We ran DFT-r2SCAN on TiTaN2 (space group Pmmn) (on the lattice of TiMoN2) and found that its electronic density of states near the Fermi level (within about 0.2 eV) is 0.351 states/eV per atom.

When Pt2S2SeTe (space group Pm) (+2.25% shear strain between [010] and [100]) is calculated with vdW-DF3-opt1, the electronic density of states near the Fermi level (within about 0.2 eV) is 0.259 states/eV per atom, the E_strain is 1.377 meV atom⁻¹ and the shear stress is 0.994 GPa.

When YMnPb (space group P63/mmc) is calculated with MS-PBEl, the electronic density of states near the Fermi level (within about 0.2 eV) is 1.008 states/eV per atom, the spin polarization near E_F is -52.28 % and the highest spin magnetic moment among all atomic sites is 3.966 μ_B.

We ran DFT-PBEsol on LaAg3Zn2 (space group P6/mmm) and found that its electronic density of states near the Fermi level (within about 0.2 eV) is 0.563 states/eV per atom, its Hill shear modulus is 37.79 GPa, its Hill-averaged Young's modulus is 99.49 GPa, its elastic stiffness c11 is 136.1 GPa, its elastic stiffness c12 is 59.91 GPa and its elastic stiffness c13 is 69.65 GPa.

When Ti6HfAl (space group P-6m2) is calculated with r2SCAN+SOC, the electronic density of states near the Fermi level (within about 0.2 eV) is 0.816 states/eV per atom.

We ran r2SCAN+SOC on CdAlF6 (space group R-3m) (at the lattice parameters of CdTlF6) and found that its electronic density of states near the Fermi level (within about 0.2 eV) is 1.773 states/eV per atom.

When Lu2IrNi3 (space group R-3m) is calculated with DFT-HSE06, the electronic density of states near the Fermi level (within about 0.2 eV) is 0.516 states/eV per atom.

We ran DFT-PBEsol on ZrMoGe4 (space group Cmmm) and found that its electronic density of states near the Fermi level (within about 0.2 eV) is 0.392 states/eV per atom, its direction-averaged Drude plasma frequency is 4.745 eV and its product of resistivity and electron mean free path, averaged over directions is 14.47 10⁻¹⁶ Ω m².